Computed values

Task: estimate the r²SCAN+rVV10//rev-vdW-DF2 result for Al(Me-amd)Cl adsorbed on Al-terminated θ-CuAl2(001) (Me-amd: N,N'-dimethylacetamidinate) (remark: the same calculation in rev-vdW-DF2 missed its lab check).
Answer: formation energy (against Al(s), CH4(g), NH3(g), HCl(g) and H2(g)) 1.15 eV

Q: What does RPBE//rev-vdW-DF2 give for CH₃CHCHC* → CH₂CHCHC* + H* on Ru(0001) (remark: not checked against measurements)?
A: The reaction energy (each species adsorbed separately) is -0.26 eV.

Task: estimate the optB88-vdW//rev-vdW-DF2 result for CH₂OH adsorbed on the Mo (321) facet (remark: the same calculation in rev-vdW-DF2 missed its lab check).
Answer: formation energy (against CH4(g), H2O(g) and H2(g)) 0.29 eV

Task: estimate the HSE06 hybrid DFT result for Cu on Ga's site in zinc-blende GaP in F-43m (in its lowest form at each charge) (remark: not checked against measurements).
Answer: relaxation volume (charge 0) -4.5 Å³, slope of the formation energy with tensile biaxial strain in the (001) plane (charge 0, minimum over orientations) -5 meV/%, slope of the formation energy with tensile biaxial strain in the (001) plane (charge 0, maximum over orientations) 44 meV/%, slope of the formation energy with tensile strain under uniaxial stress along [110] (charge 0, minimum over orientations) -37 meV/% and slope of the formation energy with tensile strain under uniaxial stress along [110] (charge 0, maximum over orientations) 32 meV/%

Q: What does B3LYP-D4/C-PCM give for the third transition state in the aqueous cleavage of the Si-Si bond of SiH3-SiH3 (a cluster model of silicon) by OH⁻ with N(CH3)4⁺ (3 further explicit waters, etchant at 1 mol/L, its parts already together, associative path; at this point: H transfer)?
A: The Si-Si distance (bond to the leaving group) is 4.083 Å and the magnitude of the imaginary frequency is 742 cm-1.

Q: What does G0W0@r²SCAN + r²SCAN relaxation energies give for the Pdᵢ defect in periclase (MgO) (remark: a lower state may be missing; less sure for a partly filled d or f shell; the host's gap may be too narrow; not converged with the cell's size; not checked against measurements)?
A: The transition level above valence band (+2/+1) is 2.59 eV and the transition level above valence band (+1/0) is 3.72 eV.

Task: estimate the r2SCAN meta-GGA result for Si on Hf's site next to Sn on Hf's site in monoclinic HfO2 in P21/c (charge +1, C1 symmetry, local vibrational mode: the highest of 3, mainly a stretch of O-Si) (remark: its lab check passed, but had no case like this).
Answer: isotope shift of the harmonic wavenumber (³⁰Si in place of ²⁸Si at the defect's Si) -9.0 cm-1

Task: estimate the r²SCAN+rVV10 result for a free-standing (100) film of 8 cation layers cut from body-centred tetragonal (P42/mnm) GaN (Miller indices referred to a 5.5 × 5.5 × 3.2 Å cell, clean surface) (remark: not checked against measurements).
Answer: surface energy (mean of both faces) 1.49 J/m2, energy relative to the bulk wurtzite (P63mc) phase 328.6 meV per cation, energy of the crystal that it was cut from relative to the bulk wurtzite (P63mc) phase 125.9 meV per cation and magnitude of the difference between its faces' vacuum levels 0.00 eV